Within LDA, neutral Se on the As site in TlAsSe3 [P2_1] (40-atom cell, from the pure elements) (remark: doubtful: it includes the strain energy of another functional's geometry) is found to have a formation energy E_f of 0.9 eV.

Within TM, neutral Ir on the Al site (next to 3 Ir) in Al4CuAg2Ir [P3m1] (32-atom cell, from the pure elements) (remark: doubtful: it includes the strain energy of another functional's geometry) is found to have a formation energy E_f of 1.3 eV.

A neutral Ta vacancy in TaHf3C2N2 [Cmmm] (32-atom cell, from the pure elements) was studied in vdW-DF3-opt1 (remark: doubtful: it includes the strain energy of another functional's geometry), where its formation energy E_f equals 2.7 eV.

A neutral Se-on-W antisite (site 3 of 3) in W2SeTe3 [P-6m2] (48-atom cell, from the pure elements) was studied in PET-OMat-S (machine-learned potential) (remark: doubtful: it includes the strain energy of another functional's geometry), where its formation energy E_f equals 2.4 eV.

Within optB88-vdW, neutral Pd on the Sn site (site 3 of 3) in Sn4InPd3Sr2 [P-4m2] (30-atom cell, from the pure elements) (remark: doubtful: it includes the strain energy of another functional's geometry) is found to have a formation energy E_f of 0.1 eV.

Neutral Sr on the Ca site in PdIrCa6Sr2 [Fm-3m] (40-atom cell, from the pure elements) was studied in HSE06 (remark: doubtful: it includes the strain energy of another functional's geometry), where its formation energy E_f equals 0.2 eV.

Within MACE-MPA-0 (machine-learned potential), neutral Fe on the Ni site (next to 2 Fe, 2 Mn, 6 Ni and 2 Pd) in Ni3Pd3FeMn [P4mm] (32-atom cell, from the pure elements) is found to have a formation energy E_f of 0.2 eV.

Within HSE06+D3(BJ), a neutral O interstitial defect in SnZrS4 [C2/m] (36-atom cell, from the pure elements) (remark: doubtful: it includes the strain energy of another functional's geometry) is found to have a formation energy E_f of -1.1 eV.